DFT-PBEsol run on YbZnPb, (10-10)-oriented film, roughly 8 Å in thickness, outermost Zn sites occupied by Hg (remark: doubtful) finished: electronic DOS in a window of about ±0.2 eV centered on the Fermi energy = 2.316 states/eV per atom
HSE12s run on V5RhPt4 (110) surface [P4/mmm, no. 123], d_slab = 7.6 Å finished: electronic DOS in a window of about ±0.2 eV centered on the Fermi energy = 0.907 states/eV per atom